Simulation summary

GGA-PBEsol gives W2B (ditungsten boride) (I4/mcm) a ΔEf of -0.31 eV atom⁻¹. Experiment gives it a formation enthalpy of -65.3 kJ/mol (tetragonal C16 CuAl2-type, 298 K). SevenNet-l3i5 (machine-learned potential) gives TiVAl2 (110) (P4/mmm) (7.7 Å thick film) a surface energy γ of 1.80 J/m^2. GGA-PBEsol gives Be_In in InGaZnO4 (IGZO) (R3m) (1 out of 4) an a-axis length of 3.269 angstrom, a cell parameter along the c axis of 25.88 angstrom, a mean dopant–neighbour distance over the 6 closest atoms of 2.196 angstrom and a lattice volume change on a per-atom basis of -2.265 %. MS1 gives Ca6Ir6AlGa2 (Immm) (remark: doubtful: it includes the strain energy of another functional's geometry) a ΔEf of -0.48 eV atom⁻¹. GW (G₀W₀@PBEsol) predicts that Sr_Ba in Ba2PbB6O12 (R-3) (1 out of 4) has a computed largest energy gap near the Fermi level of 5.906 eV and a computed HOMO-LUMO energy gap ΔEHL of 5.906 eV. GGA-PBEsol gives HfNbCS (P-6m2) a frequency of the lowest Γ-point optical mode (negative values denote imaginary frequencies) of 86.83 cm^-1. r²SCAN gives a (100)-oriented film of MnCoSn4 (thickness ≈ 10 Å, Pb substituted for the outermost Sn) a net magnetic moment μ of 0.75 Bohr magnetons per atom. r2SCAN+D3(BJ) gives the (110) face of Li2SiO3 (lithium metasilicate) (Cmc21) (9.3 Å thick film) a conduction band minimum below the vacuum level of 1.04 eV. r²SCAN predicts that a neutral S-on-Ir antisite in CuIrGeS4 (Imma) (28-atom cell) has a computed largest energy gap near the Fermi level of 0.246 eV and a computed HOMO-LUMO energy gap ΔEHL of 0.000 eV. HSE06 predicts that neutral Vac_C in Nb4ZnSnC2 (P-6m2) (32-atom host supercell, chemical potentials taken from the elemental phases) (remark: doubtful: it includes the strain energy of another functional's geometry) has a formation energy E_f of 2.90 eV. PET-OMAD-S (machine-learned potential) predicts that GaAl3P3Bi (R3m) has a mean atomic volume of 22.8 Å³ per atom. GGA-PBEsol gives monoclinic sodium antimony disulfide (001) (C2/c) (11.3 Å thick film) a conduction band minimum below the vacuum level of 4.25 eV.